Calculated properties

We ran one-shot HSE06 on r2SCAN+rVV10 orbitals and geometries on an isolated Al2O3(100) slab of 6 cation layers built from the θ phase (C2/m) (indexing cell 11.8 × 2.9 × 5.6 Å, surface cell 2×1, H2O coverage per face: 2 per 33 Å²) (remark: not checked against measurements; sensitive to the arrangement of H; the k-mesh can miss a band edge) and found that its electron affinity from the bulk CBM, averaged over both surfaces is 0.30 eV.

We ran one-shot HSE06 on r2SCAN+rVV10 orbitals and geometries on a free-standing (011) film of 8 cation layers cut from polar orthorhombic (Pca21) HfO2 (polar axis c, with 2 H2O taken up on each face and 1 × (H⁺ taken off on the positive face and H⁺ added on the negative face) per 37 Å² cell) (remark: not checked against measurements; sensitive to the arrangement of H; the k-mesh can miss a band edge) and found that its electron affinity E_vac − E_C (bulk E_C, surface with positive bound polarization charge) is 1.93 eV and its χ (bulk CBM, P⁻ surface) is 0.55 eV.

We ran r2SCAN+rVV10 on a substrate-free Hf0.5Zr0.5O2 film 5 cation layers thick, cut parallel to the (-111) plane of the monoclinic P21/c crystal (layered Hf/Zr ordering, 4 adsorbed H2O per face, 44 Å² surface cell) (remark: not checked against measurements; some molecules are loosely bound and turn easily; sensitive to the arrangement of H; the k-mesh can miss a band edge) and found that its electron affinity χ referenced to the bulk CBM on the side with the higher vacuum level is 1.31 eV and its bulk-referenced electron affinity (lower-vacuum-level side) is 1.28 eV.

We ran one-shot HSE06 on r2SCAN+rVV10 orbitals and geometries on a self-supporting (100)-cut sheet of tetragonal anatase (I41/amd) TiO2 made up of 8 layers of cations (2 adsorbed NH3 per face in a 2×1 cell (72 Å²)) (remark: not checked against measurements; sensitive to the arrangement of H; one-shot gaps come out too wide in this compound; the k-mesh can miss a band edge) and found that its electron affinity from the bulk CBM, averaged over both surfaces is 2.79 eV.